First-principles data

Formula; Space group; System; Method; Remark; ΔE_sub [eV]
FeCo7Ni2; P-1; Mn atom occupying a Co lattice site (next to 9 Co, 1 Fe and 2 Ni), 1-in-21 replacement; r²SCAN; -; -0.06
Ba3ZrRu2O9; P63/mmc; Pb atom occupying a Ru lattice site, 1-in-4 replacement; PBEsol; -; 1.77
ZrTi2InB; P2/m; Hf atom occupying a Zr lattice site, 1-in-6 replacement; LDA; doubtful: it includes the strain energy of another functional's geometry; 0.04
ordered SrAg2Sb0.5As1.5; C222; Ge atom occupying an As lattice site (8-fold site), 1-in-9 replacement; BEEF-vdW; doubtful: it includes the strain energy of another functional's geometry; 0.24
PdAu6Sn; P-6m2; Pb atom occupying a Sn lattice site, 1-in-6 replacement; r2SCAN-L; doubtful: it includes the strain energy of another functional's geometry; 0.25
MnIr8; I4/mmm; Fe atom occupying an Ir lattice site (next to 10 Ir and 2 Mn), 1-in-24 replacement; HSE06; doubtful: it includes the strain energy of another functional's geometry; -0.05
Sc4Ge3; I-43d; Si atom occupying a Ge lattice site, 1-in-12 replacement; LAK; doubtful: it includes the strain energy of another functional's geometry; 0.22
LaBiO2Te; I4mm; Ge substituting for Bi, 1 in 5; r2SCAN+rVV10; -; 1.16
In5AlP4As2; Pm; Hg atom occupying an Al lattice site, 1-in-4 replacement; HSE06; -; 2.45
Ta2Nb3CN4; P-6m2; Se atom occupying a N lattice site (next to 3 Nb and 3 Ta), 1-in-16 replacement; PBEsol; -; 4.09
Zr2Ni2P3; P-1; Pt atom occupying a Ni lattice site (site 1 of 2), 1-in-8 replacement; MACE-MPA-0 (machine-learned potential); -; 0.47
Na3InCl6; R-3; Se atom occupying a Cl lattice site, 1-in-18 replacement; PET-OMat-S+D3(BJ) (machine-learned potential); -; 3.15